First-principles data

According to r2SCAN+U, Mn₅O₈ (C2/m, #12) has a shear modulus of 60 GPa and a Young's modulus of 161 GPa.
According to DFT (r2SCAN), CuCrRhSe₄ (Imma, #74) has a largest atomic moment of 2.81 μB, a magnetisation of 0.20 T, a size of the spin polarisation at Fermi level of 12 % and a lead of parallel spins over the best other order of 10 meV per magnetic atom. As measured, CuCrRhSe4 (spinel, Fd-3m) has a saturation moment per atom of 0.3 μB.